First-principles data

LN-type ZnSnO3, +4.5% uniaxial strain along [1-100], other dimensions held / DFT-LDA / energy relative to the unstrained cell: 21.21 meV/atom / uniaxial stress, positive in tension: 13.51 GPa
TiSi3C4 in Amm2, +1% biaxial strain in the (001) plane / PET-OMat-S (machine-learned potential) / energy relative to the unstrained cell: 2.178 meV/atom / mean in-plane stress, positive in tension: 3.065 GPa
CaPd2AsP3 in Imm2, +2.4% biaxial strain in the (001) plane, other dimensions held / BEEF-vdW / energy relative to the unstrained cell: 13.12 meV/atom / mean in-plane stress, positive in tension: 4.037 GPa
Mg2Cd3SeTe4 in R3m, +2.4% biaxial strain in the (10-10) plane, other dimensions held / r2SCAN+rVV10 / energy relative to the unstrained cell: 10.82 meV/atom / mean in-plane stress, positive in tension: 2.100 GPa
MgPb3SnS5 in R3m, -3.6% uniaxial strain along [0001], other dimensions held / r2SCAN+SOC / energy relative to the unstrained cell: 9.852 meV/atom / uniaxial stress, positive in tension: -3.641 GPa
Ruddlesden-Popper Ba2ZrO4 in I4/mmm, -1% uniaxial strain along [100] / vdW-DF / energy relative to the unstrained cell: 0.979 meV/atom / uniaxial stress, positive in tension: -1.778 GPa
Ba2ScSbO6 in Fm-3m, +1.5% biaxial strain in the (001) plane / PET-OMAD-S (machine-learned potential) / energy relative to the unstrained cell: 5.372 meV/atom / mean in-plane stress, positive in tension: 4.049 GPa
Ca4PbTe5 in I4/mmm, +1.8% shear strain between [100] and [001] / r2SCAN meta-GGA / energy relative to the unstrained cell: 0.612 meV/atom / shear stress: 0.329 GPa
In2Al3PAs4 in I-4m2, +1.2% shear strain between [001] and [100] / r2SCAN meta-GGA / energy relative to the unstrained cell: 0.539 meV/atom / shear stress: 0.589 GPa
ZrAuIn in F-43m, -0.75% biaxial strain in the (111) plane / r2SCAN meta-GGA / energy relative to the unstrained cell: 1.810 meV/atom / mean in-plane stress, positive in tension: -1.725 GPa
2H-WSe2 in P6_3/mmc, +1.5% biaxial strain in the (0001) plane / optB88-vdW / energy relative to the unstrained cell: 6.254 meV/atom / mean in-plane stress, positive in tension: 3.038 GPa
CdInPSe in R3m, -1.5% uniaxial strain along [0001] / r2SCAN meta-GGA / energy relative to the unstrained cell: 1.783 meV/atom / uniaxial stress, positive in tension: -1.288 GPa
InNbO4 in Pnc2, +1.2% biaxial strain in the (001) plane / PET-OMat-S (machine-learned potential) / energy relative to the unstrained cell: 2.882 meV/atom / mean in-plane stress, positive in tension: 3.016 GPa
Zn2HfO4 in C2/m, +0.5% biaxial strain in the (010) plane / r2SCAN+D3(BJ)-ATM / energy relative to the unstrained cell: 0.438 meV/atom / mean in-plane stress, positive in tension: 1.092 GPa
Si3Ge7 in R3m, -1% biaxial strain in the (0001) plane / r2SCAN meta-GGA / energy relative to the unstrained cell: 2.762 meV/atom / mean in-plane stress, positive in tension: -2.055 GPa
Ge2SiN4 in Imma, -2.25% biaxial strain in the (001) plane / r2SCAN meta-GGA / energy relative to the unstrained cell: 15.02 meV/atom / mean in-plane stress, positive in tension: -11.88 GPa
hcp Ru in P6_3/mmc, +1.5% uniaxial strain along [11-20] / EAM (force field) / energy relative to the unstrained cell: 3.575 meV/atom / uniaxial stress, positive in tension: 3.696 GPa
TeSeO6 in R-3, -1.2% uniaxial strain along [0001] / r2SCAN meta-GGA / energy relative to the unstrained cell: 1.230 meV/atom / uniaxial stress, positive in tension: -3.104 GPa
BSiPN4 in R3, +3% biaxial strain in the (10-10) plane / PBEsol+D3 / energy relative to the unstrained cell: 28.57 meV/atom / mean in-plane stress, positive in tension: 12.38 GPa
RbTcF6 in Fm-3m, +3% biaxial strain in the (110) plane, other dimensions held / GGA-PBEsol / energy relative to the unstrained cell: 3.583 meV/atom / mean in-plane stress, positive in tension: 0.651 GPa
rock salt AlN, -1.2% biaxial strain in the (001) plane / SCAN+rVV10 / energy relative to the unstrained cell: 4.325 meV/atom / mean in-plane stress, positive in tension: -6.914 GPa
CaAl2S4 in R-3m, +1.5% shear strain between [1-100] and [0001] / rVV10 / energy relative to the unstrained cell: 0.223 meV/atom / shear stress: 0.214 GPa
KSbS2 in C2/c, -1.5% uniaxial strain along [010] / GGA-PBEsol / energy relative to the unstrained cell: 0.265 meV/atom / uniaxial stress, positive in tension: -0.202 GPa
Te4As3PI4 in P3m1, +1.6% uniaxial strain along [1-100] / r2SCAN+D3(BJ) / energy relative to the unstrained cell: 1.423 meV/atom / uniaxial stress, positive in tension: 0.906 GPa